DFT results

Compound, Symmetry, System, Theory, Remark, Result
barium magnesium oxide Ba3MgO, "Pm-3m, cubic", "neutral vacancy on the Mg sublattice, 40-atom cell, μ_i = μ_i(pure element)", BLYP, doubtful: it includes the strain energy of another functional's geometry, defect formation energy 1.43 eV
B6P3AsSb2, "Cm, monoclinic", "neutral As antisite on the B site (next to 1 P), 36-atom simulation cell", HSE, -, theoretical maximum gap around the Fermi energy 0.448 eV; theoretical E_gap (HOMO-LUMO) 0.000 eV